{"compound": "La6As2SbBi3", "space_group": "C2/m", "system": "at 6 GPa", "method": "DFT (PBEsol)", "DOS within ~0.4 eV of E_F [states/eV per atom]": 0.248}
{"compound": "Zr2ZnN", "space_group": "C2/m", "method": "r2SCAN+rVV10", "DOS within ~0.4 eV of E_F [states/eV per atom]": 0.438}
{"compound": "Ba4Pt2ZnCuSb4", "space_group": "Imm2", "system": "[001] axis strained uniaxially by -3%", "method": "rev-vdW-DF2", "DOS within ~0.4 eV of E_F [states/eV per atom]": 0.290}
{"compound": "V3CN2", "space_group": "Ima2", "method": "DFT (PBEsol)", "DOS within ~0.4 eV of E_F [states/eV per atom]": 0.319, "modulus of rigidity (Hill average) [GPa]": 161.6, "E_VRH [GPa]": 410.3, "Voigt-Reuss-Hill Poisson ratio ν_VRH": 0.269, "longitudinal sound speed in the polycrystalline material [km/s]": 9.399, "polycrystalline transverse sound velocity [km/s]": 5.280}
{"compound": "Fe3CoS4", "space_group": "I-42m", "method": "r2SCAN+D3(BJ)", "DOS within ~0.4 eV of E_F [states/eV per atom]": 0.398, "maximum zone-centre vibrational frequency of the computational cell [cm^-1]": 443.6, "FeS–CoS mixing energy (P4/nmm endmembers as reference) [meV/atom]": -31.07}
{"compound": "ScNiAl2", "space_group": "P4/mmm", "method": "WC", "DOS within ~0.4 eV of E_F [states/eV per atom]": 0.681}
{"compound": "Zn2SnPbSb4", "space_group": "I-4", "method": "HSE06 hybrid DFT", "DOS within ~0.4 eV of E_F [states/eV per atom]": 0.047, "ZnSnSb2–ZnPbSb2 mixing energy (I-42d endmembers as reference) [meV/atom]": 0.706}
{"compound": "Pd5Sn7", "space_group": "I4mm", "method": "optB88-vdW", "DOS within ~0.4 eV of E_F [states/eV per atom]": 0.398}
{"compound": "Hf2SnPtSe8", "space_group": "P2/m", "method": "vdW-DF-cx", "DOS within ~0.4 eV of E_F [states/eV per atom]": 0.273}
{"compound": "Ti4FeS4", "space_group": "I4/m", "method": "DFT (PBEsol)", "DOS within ~0.4 eV of E_F [states/eV per atom]": 0.525, "spin polarization near the Fermi level [%]": 1.82, "modulus of rigidity (Hill average) [GPa]": 66.90, "E_VRH [GPa]": 168.5, "stiffness matrix element C11 [GPa]": 184.3, "stiffness matrix element C12 [GPa]": 94.31}
{"compound": "TaMnIrTl", "space_group": "F-43m", "method": "rev-vdW-DF2", "DOS within ~0.4 eV of E_F [states/eV per atom]": 0.683}
{"compound": "In3Au6BiSb2", "space_group": "P1", "method": "r2SCAN meta-GGA", "DOS within ~0.4 eV of E_F [states/eV per atom]": 0.369, "maximum zone-centre vibrational frequency of the computational cell [cm^-1]": 134.8}